DFT results

When an O atom (bonded to 1 In and 3 Zn; 3.47 Å from the defect) at interstitial H (charge +1; as a hydroxyl; nearest metals Ga at 2.5 Å, In at 2.8 Å, In at 2.9 Å, In at 3.0 Å and In at 3.0 Å) in low-density amorphous structure of InGaZnO4 at 4.75 grams per cubic centimetre is calculated with LAK on r2SCAN geometries (remark: such values missed their lab check; a learned potential made the glass; includes a lasting rearrangement of the glass), the quadrupole coupling C_Q of ¹⁷O is -1.08 MHz.